binary-encounter-Bethe (BEB) theory on G0W0 levels//ωB97X-D3(BJ) predicts that gaseous Rh(C5Me5)(C2H4) (name: (ethylene)(pentamethylcyclopentadienyl)rhodium) (remark: not checked against measurements) has an electron-impact TICS at 50 eV of 40.0 Å², an electron-impact TICS at 70 eV of 41.7 Å², an electron-impact TICS at 100 eV of 40.2 Å², an electron-impact TICS at 200 eV of 31.6 Å², an electron-impact TICS at 500 eV of 18.4 Å² and an electron-impact TICS at 1000 eV of 11.1 Å².